Computed values

At the binary-encounter-Bethe (BEB) theory on G0W0 levels//ωB97X-D3(BJ) level, gaseous SnH3 (name: tin trihydride) (remark: not checked against measurements) shows a total electron-impact ionization cross section Q_ion(70 eV) of 5.76 Å², a total electron-impact ionization cross section Q_ion(100 eV) of 5.18 Å², a total electron-impact ionization cross section Q_ion(200 eV) of 3.67 Å², a total electron-impact ionization cross section Q_ion(500 eV) of 1.97 Å² and a total electron-impact ionization cross section Q_ion(1000 eV) of 1.15 Å².
According to r²SCAN+rVV10, the band of the symmetric N-H stretch of NH2 bonded to two Rh (2 modes per cell) at the reacting site after the step N2H4 → NH2* + NH2* (N2H4 dissociates at its N-N bond) on pristine Rh(111) slab (1.0 nm² cell) (remark: such values missed their lab check in r2SCAN+rVV10; the product may have lower forms) has a harmonic band position averaged over modes with intensities as weights of 3399 cm^-1, an anharmonic frequency (Morse estimate) of 3231 cm^-1 and a harmonic freq. (deuterated, H → D) of 2454 cm^-1.